Computed values

[DD-PBE0 + transition-state theory with r2SCAN prefactors] H at an interstitial site in amorphous In-Ga-Zn oxide (In:Ga:Zn = 2:2:1 at. ratio), mean of the samples (remark: a learned potential made the glass; the activation energy is too high, to judge by measurements): common logarithm of the defect's diffusion coefficient in cm² s⁻¹, charge state +1, 100 °C = -17.7, common logarithm of the defect's diffusion coefficient in cm² s⁻¹, charge state +1, 200 °C = -14.2, common logarithm of the defect's diffusion coefficient in cm² s⁻¹, charge state +1, 300 °C = -12.0, common logarithm of the defect's diffusion coefficient in cm² s⁻¹, charge state +1, 400 °C = -10.4
[rev-vdW-DF2] atomic O on the Si-terminated hexagonal MoSi2(10-11) surface, adsorbate density 5.6 O nm⁻² (4/cell), lowest-energy position of the weakest-bound atom, remaining adsorbates on the surface: O vibrational frequency (lowest of three modes, frozen lattice) = 379 cm^-1, wavenumber ν̃ of the second highest of three localised oxygen vibrations in a static lattice = 454 cm^-1, wavenumber ν̃ of the highest of three localised oxygen vibrations in a static lattice = 627 cm^-1
[HSE06 ΔSCF] 4H-SiC/SiO2 heterostructure formed on the polar faces, C atom (bonded to 1 N at 1.47 Å and 3 Si at 1.87 to 1.90 Å; bonded to the added N; 0.7 Å into the 4H-SiC from the interface at the C face (000-1) of 4H-SiC) at a C dangling bond (backed by three Si) with added NH2 (charge 0; 0.6 Å into the amorphous SiO2 from the interface at the C face (000-1) of 4H-SiC) in a stack (remark: atoms' shifts narrowly missed their lab check; one small model of the interface): C 1s binding energy shift with respect to the average in the interior of defect-free 4H-SiC = 0.97 eV
[LC-ωPBE-D3(BJ)/SMD//B3LYP-D4 with no outer waters] anation of aqueous [Pt(H2O)4]²⁺ by Br⁻ yielding [PtBr(H2O)3]⁺ + H2O (remark: the same calculation in ωB97M-V/SMD missed its lab check; the method's mean absolute error on like measurements is 10.4 log units): log10 of the complex formation constant at 25 °C = 16.1
[dielectric-dependent range-separated hybrid r2SCAN] aluminum atom replacing tin in a free-standing SnO monolayer (remark: such values missed their lab check): donor level (+/0) above Ev = 3.48 eV, donor level (+/0) below Ec = 2.14 eV, ε(+1/0) vs. vacuum = -3.58 eV
[PBEsol on HSE06 geometries] cubic yttria [Ia-3], Ge-vacancy pair (GeY–VO), charge 0, spin 1/2, on the Y site with 6 O at a mean 2.28 Å, about C1 symmetry, nucleus: Ge with 2 O at 1.92 Å, part of the defect and with the most spin (remark: this charge is never the stable one; the isotropic part lacks core polarization): a_iso(⁷³Ge) = -197 MHz, ⁷³Ge axial hyperfine parameter b (defined by A∥ = a + 2b) = -15.0 MHz
[r2SCAN] amorphous indium-zinc oxide (2:1 In:Zn), O atom (bonded to 3 In and 1 Zn; 3.45 Å from the defect) at interstitial H (charge +1; as a hydroxyl; nearest metals Zn at 2.4 Å, Zn at 2.5 Å, Zn at 2.5 Å, In at 2.8 Å and Zn at 2.9 Å) (remark: not checked against measurements; a learned potential made the glass; without the cell's charged background, about 0.2 eV higher per unit of positive charge; with the core hole its sign may differ): initial-state O 1s core-level shift (CLS) from the mean O binding energy in the defect-free film = 0.35 eV, initial-state O 1s core-level binding energy shift relative to the same atom in the defect-free structure = -0.02 eV
[harmonic transition-state theory on RPBE//rev-vdW-DF2] reaction CoCp(CO)2* → Co(CO)2* + (Cp)* on Si-terminated CoSi2(111) precovered with 6.1 Co per nm², simulation cell of 1.49 nm² in the surface plane (remark: an adsorbed state may be short-lived; it may split as it lands; may be too fast, as any rise to the separated fragments isn't counted; DFT didn't follow the whole path): base-10 logarithm of the forward reaction rate constant in s⁻¹ at 200 °C = 6.2, base-10 logarithm of the forward reaction rate constant in s⁻¹ at 300 °C = 7.5, base-10 logarithm of the forward reaction rate constant in s⁻¹ at 400 °C = 8.5
[r2SCAN+rVV10] MeOH adsorbed on fluorinated α-Al2O3(0001), with 5.1 terminal F and 5.1 bridging F per nm², coverage 0.73 per nm², intact (remark: a bond of the surface opens): surface deformation energy = 1.07 eV, E_def(adsorbate) = 0.06 eV, adsorbate-slab interaction energy, excluding deformation energies = -2.75 eV, E_ads,nl (nonlocal dispersion part of the adsorption energy) = -0.19 eV, change in zero-point energy upon adsorption = 0.09 eV, highest harmonic wavenumber of the adsorbate = 3480 cm^-1
[PBEsol] ScSi [Cmcm], randomly placed Si vacancies, 6.2 per 100 lattice sites, or 12% of the Si sites, begun with parallel moments (remark: from only two cells; relaxed without spin): approximate Sc share of the projected DOS at the Fermi level = 91 %, approximate Si share of the projected DOS at the Fermi level = 9 %
[r2SCAN+rVV10//rev-vdW-DF2] Rh(CH2CHCH2)3/Rh(100) (remark: the same calculation in rev-vdW-DF2 missed its lab check on binding energies; a bond is so stretched that an adsorbate may be little more than its pieces): harmonic Gibbs free energy of adsorption at 10 Pa and 200 °C = -3.68 eV, harmonic Gibbs free energy of adsorption at 10 Pa and 300 °C = -3.39 eV, harmonic Gibbs free energy of adsorption at 10 Pa and 400 °C = -3.11 eV
[r2SCAN] monoclinic zirconium dioxide [P21/c], Ge-Ti pair (GeZr–TiZr), ground-state structure at each charge state q (remark: the pair may not be bound; the supercell may bias an open shell's anisotropy; not checked against measurements): slope of defect formation energy vs. (001) biaxial tensile strain, charge state -3, Fermi level at VBM = -148 meV/%, strain derivative of the defect formation energy under uniaxial tension along [100], charge state -3, Fermi level at the VBM = -176 meV/%
[r2SCAN+rVV10] an SnS-type monolayer of GeS, at +4% biaxial strain, in a form that is relaxed from a start with the two planes slid opposite ways, and the metals close together between the chalcogens, on the polar form's lattice (remark: not checked against measurements): energy difference ΔE relative to the polar phase = 13.62 meV per 4-atom cell
[ωB97M-V/SMD//B3LYP-D4] second transition state (TS2) in the mechanism by which HF cleaves the Ge–O bond of Ge(OH)3-OGe(OH)3 (a cluster representing GeO2) in water, 6 further explicit waters, etchant at 1 mol/L, associative path; at this point: H transfer: Wiberg bond order between the central Ge and the leaving O = 0.45, IAO-derived charge of the germanium center = 1.78 e, IAO charge on the leaving O = -0.84 e
[r2SCAN] amorphous gallium-zinc oxide (1:2 Ga:Zn), O atom (bonded to 2 Ga and 2 Zn at 1.89 to 2.27 Å), defect-free quenched configuration #3 (remark: such values missed their lab check; a learned potential made the glass): C_Q(¹⁷O) = -2.68 MHz, ηQ = 0.77
[PBEsol] polar orthorhombic (Pca21) Hf0.5Zr0.5O2 with La on 6.25% of the cation sites and Cl on 3.12% of the anion sites, stress-free, one quasi-random Hf15Zr15La2O62Cl2 cell: mean static dielectric constant at fixed strain = 25.1, long-axis (a) static dielectric constant, strain-clamped = 22.6, constant-strain static dielectric constant, b-axis component = 26.5, clamped static relative permittivity along the polar axis c = 26.2